First-principles data

According to r2SCAN+rVV10 with HSE06 band edges, cobalt(0001) bonded to rock salt-type magnesium oxide (001) has an n-type barrier height of 3.46 eV.

At the r2SCAN+rVV10 with HSE06 band edges level, the ruthenium(0001)–1L-phosphorene interface (remark: the sheet didn't stay whole; this method failed a lab check: a barrier's change between two contacts, against spectra) shows an n-type barrier height of 0.574 eV and a p-type barrier height of 0.943 eV.